{"compound": "one-layer-thick 2D WS₂", "system": "recoil ejection of S from the surface, kick 25° from the outward normal at a random open azimuth to the S atom, which has 3 S-W bonds to the surface and is outermost, 1.39 nm² cell at 0 K, one trajectory after a recoil of 6.614 eV", "method": "r2SCAN molecular dynamics", "highest force resisting the escape of S from the surface [eV/Å]": 4.34, "height of the S atom above its initial position when the force peaks [Å]": 0.63, "emission angle with respect to the normal at the moment the sulfur escapes the surface [deg]": 46, "tangential kinetic energy of the sulfur atom as it breaks free of the surface [eV]": 0.06, "Ek(slab) when the S gets clear of the surface [eV]": 0.29, "Δr_max of the slab atoms as the ejected S comes clear [Å]": 0.23}